{"compound": "MgCu7", "space_group": "Fm-3m, No. 225", "method": "DFT (r2SCAN)", "remark": "metallic, and in good metals electrons carry most of the heat", "bulk over shear modulus": 2.89, "longitudinal sound speed [km/s]": 4.95, "transverse sound speed [km/s]": 2.41, "mean sound speed [km/s]": 2.71, "Debye temperature [K]": 351, "minimum lattice thermal conductivity [W/(m K)]": 1.0}
{"compound": "La2Ir2Al", "space_group": "C2/c, No. 15", "method": "DFT (r2SCAN)", "remark": "metallic, and in good metals electrons carry most of the heat", "bulk over shear modulus": 3.97, "longitudinal sound speed [km/s]": 3.70, "transverse sound speed [km/s]": 1.61, "mean sound speed [km/s]": 1.82, "Debye temperature [K]": 192, "minimum lattice thermal conductivity [W/(m K)]": 0.48}
{"compound": "Ti3W", "space_group": "Fm-3m", "method": "DFT (r2SCAN)", "remark": "metallic, and in good metals electrons carry most of the heat", "bulk over shear modulus": 10.8, "longitudinal sound speed [km/s]": 4.57, "transverse sound speed [km/s]": 1.31, "mean sound speed [km/s]": 1.49, "Debye temperature [K]": 175, "minimum lattice thermal conductivity [W/(m K)]": 0.62}
{"compound": "Pd3Ag7", "space_group": "C2/m", "method": "DFT (r2SCAN)", "remark": "metallic, and in good metals electrons carry most of the heat", "bulk over shear modulus": 3.34, "longitudinal sound speed [km/s]": 4.02, "transverse sound speed [km/s]": 1.86, "mean sound speed [km/s]": 2.09, "Debye temperature [K]": 245, "minimum lattice thermal conductivity [W/(m K)]": 0.67}
{"compound": "LaAuS2", "space_group": "Pbcm, No. 57", "method": "DFT (r2SCAN)", "bulk over shear modulus": 2.03, "longitudinal sound speed [km/s]": 3.51, "transverse sound speed [km/s]": 1.92, "mean sound speed [km/s]": 2.14, "Debye temperature [K]": 223, "minimum lattice thermal conductivity [W/(m K)]": 0.50}
{"compound": "C18H12O14Yb2", "space_group": "P-1, No. 2", "method": "r2SCAN+rVV10", "bulk over shear modulus": 2.46, "longitudinal sound speed [km/s]": 4.37, "transverse sound speed [km/s]": 2.24, "mean sound speed [km/s]": 2.51, "Debye temperature [K]": 342, "minimum lattice thermal conductivity [W/(m K)]": 1.0}
{"compound": "Ti3Nb2Mo3", "space_group": "Immm", "method": "DFT (r2SCAN)", "remark": "metallic, and in good metals electrons carry most of the heat", "bulk over shear modulus": 4.46, "longitudinal sound speed [km/s]": 5.27, "transverse sound speed [km/s]": 2.19, "mean sound speed [km/s]": 2.48, "Debye temperature [K]": 290, "minimum lattice thermal conductivity [W/(m K)]": 0.83}
{"compound": "SrPd2Zn", "space_group": "R-3m, No. 166", "method": "DFT (r2SCAN)", "bulk over shear modulus": 2.49, "longitudinal sound speed [km/s]": 4.16, "transverse sound speed [km/s]": 2.13, "mean sound speed [km/s]": 2.38, "Debye temperature [K]": 265, "minimum lattice thermal conductivity [W/(m K)]": 0.65}